Calculated properties

Calculations on Rh on Si's site in diamond cubic Si (Fd-3m) (charge 0, spin 1/2, about C3v symmetry) with PBEsol on HSE06 geometries (remark: sensitive to the k-mesh) yield a total spin-up minus spin-down population of the Rh atoms of 0.16 electrons and a total spin-up minus spin-down population of the Si atoms of 0.84 electrons.